With r2SCAN on HSE06 geometries, we obtain for Ca on Ga's site next to interstitial H in beta-Ga2O3 in C2/m (charge +1, spin 1/2, on the Ga site with 6 O at a mean 2.00 Å, about C1 symmetry) a sum of Ca atomic spin populations of 0.00 electrons, a sum of Ga atomic spin populations of -0.02 electrons, a sum of H atomic spin populations of 0.00 electrons and a sum of O atomic spin populations of 1.02 electrons.